Q: What does r2SCAN+rVV10 give for triclinic FSiSn in P1̄?
A: The enthalpy of formation is -1.33 eV/atom.

Q: What does r2SCAN+D4 give for cubic Ga₄GeLiSb₃ in P4̄3m?
A: The volume is 24.7 Å3/atom.

Task: estimate the r2SCAN+rVV10 fit to orders result for monoclinic ISV in P2₁/m.
Answer: magnon band width W_mag (fit to spin configurations) 485 meV, Weiss constant from a fit to ordered spin states 1135 K and MFA critical temperature from a fit to different magnetic orderings 1135 K

Q: What does r2SCAN give for zinc blende boron monophosphide(211) in F4̄3m (remark: may be polar)?
A: The surface energy is 2.45 J/m2.